DFT results

* Tm$_4$IrHg$_3$ in #123: DFT (r2SCAN) theoretical density 13.47 g/cm^3, decomposition energy ΔE$_d$ (compound minus competing phases) 26 meV per atom, DOS at E$_F$ 0.48 per eV per atom